{"compound": "Ba3SrPt8", "space_group": "R3m", "method": "DFT (r2SCAN)", "ρλ product along the least favorable axis [×10⁻¹⁶ Ω m²]": 19.7}
{"compound": "ErCo4B", "space_group": "P6/mmm", "method": "DFT (r2SCAN)", "ρλ product along the least favorable axis [×10⁻¹⁶ Ω m²]": 16.9, "transport spin polarisation [%]": 45}